DFT results

formula & system & functional & remark & result \\
\hline
cubic AlAs & pair made of silicon replacing aluminum and an aluminum vacancy, minimum-energy configuration at every charge state & HSE & it may have changed its form; not checked against measurements & Ev-referenced -1/-2 charge-state transition energy at -2% biaxial strain in the (001) plane, most favourable orientation 1.081 eV \\
wurtzite Zn0.67Mg0.33O with Sr on 16.7% of the cation sites & stress-free, one quasi-random Zn24Mg16Sr8O48 cell & r2SCAN+rVV10 & - & density 4.619 g/cm3; effective polar phonon frequency perpendicular to the c axis 383 cm⁻¹; ω_eff,∥ of the polar phonons (∥ c) 364 cm⁻¹ \\